Simulation summary

* gaseous SiF3(OH), name: trifluoro(hydroxy)silane: binary-encounter-Bethe (BEB) theory on G0W0 levels//ωB97X-D3(BJ) (remark: not checked against measurements) total electron impact ionisation cross-section at 200 eV 6.67 Å², total electron impact ionisation cross-section at 500 eV 4.39 Å², total electron impact ionisation cross-section at 1000 eV 2.79 Å²